InGaZnO4 (space group P2/m), Li on Zn's site next to Sn on Ga's site, with its cations ordered, net spin 1 μB at charge +1 and 0 μB at charge 0 by HSE06 + one-dimensional multiphonon theory (remark: the carrier changes its orbital on the way; other routes probably dominate; such values missed their lab check badly, and real capture can be far faster) => direct MPE electron capture cross section at 300 K (initial charge +1) 1.9e-22 cm², direct MPE electron capture cross section at 150 K (initial charge +1) 7.4e-24 cm², direct MPE electron capture cross section at 450 K (initial charge +1) 2.4e-21 cm², direct multiphonon rate coefficient for electron capture at T = 300 K into the defect with initial charge q = +1 4.5e-15 cm³/s, activation energy of the electron capture cross-section near 300 K, charge state +1 0.16 eV
a-InGaZnO (In:Ga:Zn = 3:2:1), Zn atom (bonded to 4 O; 3.76 Å from the defect) at an O vacancy holding one H (charge +1; as H on metal; the missing O was bonded to 1 In, 1 Ga and 1 Zn; nearest metals Ga at 1.8 Å, Zn at 1.9 Å, In at 2.3 Å, Ga at 3.2 Å and Ga at 3.5 Å) by r2SCAN (remark: such values missed their lab check; a learned potential made the glass) => zinc-67 quadrupolar coupling C_Q -20.4 MHz, asymmetry ηQ of the quadrupole coupling tensor 0.61
short-circuited Rh(001)/PbZr0.5Ti0.5O3(001)/Rh(001) capacitor with a tetragonal P4mm film, 17 cation planes thick, ending in (Zr,Ti)O2, ordered alloy, fcc Rh strained to fit the film, abrupt single-domain model by HSE06 band edges on the r²SCAN+rVV10 line-up (remark: this method missed its lab check; the electrode is strained by up to 6.0%) => Schottky barrier for electrons ΦBn (P away from the contact) 1.74 eV, n-type Schottky barrier with polarisation pointing towards the interface 0.76 eV, hole Schottky barrier height with polarization pointing away from the interface 1.80 eV, hole barrier height for polarization directed toward the interface 2.78 eV
quartz (SiO2) (space group P3221, trigonal), S_O–Na_i, charge 0, spin 1/2, about C1 symmetry, nucleus: Na with 5 O at 2.17 to 2.59 Å and 1 S at 2.69 Å, part of the defect, 2.85 Å from the atom with the most spin by HSE06 (remark: the isotropic part lacks core polarization) => principal ²³Na hyperfine coupling constant (smallest in magnitude) 3.90 MHz, ²³Na HFC principal value Ai (middle in magnitude) 3.96 MHz, A(²³Na) principal component of largest magnitude 5.07 MHz
polar orthorhombic (Pca21) Hf0.5Zr0.5O2 with La on 12.5% of the cation sites and compensating vacancies on 3.12% of the O sites, clamped to the polar phase's (111) plane at +2% biaxial strain, in its own lowest orientation, one quasi-random Hf14Zr14La4O62 cell by r²SCAN+rVV10 (remark: the best-oriented polar phase is strongly distorted) => CN_eff(La) 7.4, mean bond distance of La to its bonded neighbours 2.458 Å, CN_eff(Hf) 6.6, mean bond distance of Hf to its bonded neighbours 2.146 Å, CN_eff(Zr) 6.1, mean bond distance of Zr to its bonded neighbours 2.133 Å
one adsorbed tungsten atom at a step with a triangular microfacet (B type) on the (111) surface of iridium by transition-state theory on r²SCAN+rVV10 (remark: this method missed its lab check on barriers; the search for paths was incomplete; the adatom is metastable, as it's lower once it enters or rearranges the surface; a saddle lies slightly off the traced path; the prefactor is assumed, and may be tenfold off) => step-down rate per path via exchange with a step-edge atom at 25 °C 1.6e+06 s⁻¹, step-down rate per path via exchange with a step-edge atom at 100 °C 3e+07 s⁻¹, step-down rate per path via exchange with a step-edge atom at 250 °C 8.1e+08 s⁻¹, step-down rate per path via exchange with a step-edge atom at 400 °C 5e+09 s⁻¹
a free-standing (100) film of 6 cation layers cut from antipolar orthorhombic (Pbca) HfO2, indexed on a 10.0 × 5.2 × 5.0 Å cell, with 1 × (O replaced by NH) on each face per 26 Å² cell by HSE06 on r²SCAN+rVV10 geometries (remark: not checked against measurements; the bare film is only metastable; sensitive to the arrangement of H) => ionisation energy minus that of the adsorbate-free film (taken from the bulk valence band edge, mean of both sides) -0.87 eV
Pt (space group Fm-3m, cubic), N interstitial at the 60° 1/2⟨110⟩ dislocation, Burgers vector 1/2⟨110⟩, line along ⟨110⟩, glide plane (111), one defect per 8.3 Å of line by PBEsol (remark: the same calculation in r2SCAN missed its lab check in other metals) => binding energy to the dislocation (positive = attractive) 0.86 eV
O vacancy in the vicinity of the a-HfO2/a-La2O3 interface, 0.5 Å into the amorphous La2O3 from interface 1, at a site bonded to 1 Hf + 3 La by HSE06 (remark: one site in one model; the glass itself may hold the carrier; this method missed its lab check) => ε(0/-1) − E_VBM, a-La2O3 4.29 eV, conduction band minimum of amorphous La2O3 minus the (0/-1) charge transition level 0.44 eV, ε(0/-1) − E_VBM, a-HfO2 4.97 eV, conduction band minimum of amorphous HfO2 minus the (0/-1) charge transition level 0.58 eV, ε(-1/-2) − E_VBM, a-La2O3 4.56 eV, conduction band minimum of amorphous La2O3 minus the (-1/-2) charge transition level 0.16 eV
CH3 adsorbed on Ru(0001) already carrying 5.9 CO adsorbates per square nanometre, 1.02 nm² cell by rev-vdW-DF2 (remark: this method missed its lab check on clean surfaces) => binding energy to the surface (negative if bound) -2.48 eV, weakening of adsorption relative to the clean surface (positive if weaker) 0.00 eV
H diffusion along the Σ = 9 (221)[1-10] symmetric tilt boundary in body-centered cubic Mo by PBEsol (remark: the same calculation in r2SCAN missed its lab check) => Em(H_i) along [1-10] 0.54 eV, Em(H_i) along [11-4] 0.77 eV
Zn_Al defect near the interface between amorphous Al2O3 and the amorphous InGaZnO4 beneath it, 0.0 Å into the amorphous InGaZnO4 from interface 1, at a site bonded to 5 O by HISS (remark: one site in one model; involves a charge at which the stack's own anions bond to each other; the same calculation in HSE06 missed its lab check) => spacing of the (q/q−1) and (q+1/q) charge transition levels, U_eff = ε(q/q−1) − ε(q+1/q), at q = 0 -0.77 eV
near-interface Ge dangling-bond defect backed by one Ge and two Si at SiO2 on relaxed Si0.5Ge0.5(001), 0.5 Å into the Si0.5Ge0.5 from interface 2, total charge +1, reaction: Ge-H → bare Ge + H in a nearby bond by HSE06 (remark: one path at one site in one model; the products have a lower arrangement; this method missed its lab check) => ΔEFS vs. neutral passivated site and a hole at the Si0.5Ge0.5 valence band maximum 1.94 eV
4H-SiC (space group P63mc), vanadium (V, which isn't a vacancy) on Si's site next to interstitial H, 4H polytype, charge -1, spin 1/2, on the hexagonal site of Si, about Cs symmetry, nucleus: H with 1 V at 1.66 Å and 2 Si at 1.86 to 1.91 Å, part of the defect, 1.66 Å from the atom with the most spin by HSE06 (remark: a mean over unlike nuclei or directions) => ¹H isotropic hyperfine coupling constant -31.3 MHz, ¹H anisotropic hyperfine constant b (A∥ = a + 2b) 16.9 MHz, spin density integrated over the atom's Voronoi cell 0.022 electrons, net s-electron spin within the atom's projector augmented-wave sphere -0.008 electrons, local p-channel spin population (PAW-sphere projection) 0.001 electrons
adsorbate-free Cu (100) facet, C atom (bonded to H, 2 C and Ru; one of 4 alike) of intact adsorbed Ru(EtCp)2, coverage 0.99 per nm² by r²SCAN ΔSCF on r²SCAN+rVV10 geometries (remark: its lab check passed, but had no case like this; partly dissociated, with a bond stretched by over 18%; a charge-transfer final state, so the main line may lie higher) => EB(C 1s) (EF = 0, calibrated to one experimental line) 284.87 eV
cyclo[CH2CH2CHCHCH2CHCHCH](ads) on Rh(100) by rev-vdW-DF2 (remark: some starts fell apart, so it may be short-lived) => sum of net atomic Bader charges over the adsorbate -0.17 e, ΔWF on adsorption, 1.16 nm² per adsorbate -0.98 eV, highest adsorbate normal-mode frequency (harmonic approximation) 3000 cm⁻¹